First-principles data

When Mg3Si9B36C (R3m) is calculated with r2SCAN meta-GGA, the incompressibility is 168 GPa. When CaCr2Se4 (P2/m) is calculated with the RPA on the spins' coupling (on r2SCAN+U's orbitals) (remark: too small to rank the orders), the energy of antiparallel relative to parallel spins in the random phase approximation is 2 meV per magnetic atom. We ran diffusion Monte Carlo on cohesion (with LDA's fixed nodes, against r2SCAN+rVV10) on sodium zinc arsenide (NaZnAs) (P4/nmm) and found that its ΔE_coh (DMC − DFT) is -0.24 eV/atom. When potassium manganese phosphate (P-1) is calculated with PBEsol+DMFT at 600 K, paramagnetic, the maximum instantaneous local moment along a single axis (DMFT) is 4.87 Bohr magnetons, the max. long-lived local moment mz (DMFT, PM phase) is 4.86 Bohr magnetons and the paramagnetic DFT+DMFT gap is 5.01 eV. We ran r2SCAN meta-GGA on alpha-bismuth niobate and found that its shear modulus μ is 35 GPa and its Young's modulus is 92 GPa. When the (102) surface of V8MoCr2 (C2/m) is calculated with r2SCAN meta-GGA, the specific surface energy is 2.62 J m-2. We ran r2SCAN+U on the (001) surface of holmium aluminate perovskite and found that its specific surface energy is 1.89 J m-2. We ran r2SCAN meta-GGA on titanium tin hydride (Ti7Sn3H2) (Cmmm) (remark: the magnetic order is undecided) and found that its net magnetic moment μ is 0.00 μ_B/atom. When TlGaO3 (Pnma) (no spin) is calculated with r2SCAN+U, the calculated electronic band gap is 0.84 eV. When barium magnesium hydride (Ba2Mg3H10) (C2/m) is calculated with r2SCAN+rVV10, the shear modulus μ is 29 GPa and the Young's modulus is 71 GPa. We ran HSE06 hybrid DFT on Cs2TeSe4 (C2/m) and found that its calculated min. direct gap is 1.88 eV and its calculated energy gap including spin-orbit interaction is 1.63 eV. When calcium thioaluminate (Fddd) is calculated with r2SCAN meta-GGA, the shear modulus μ is 27 GPa and the Young's modulus is 68 GPa.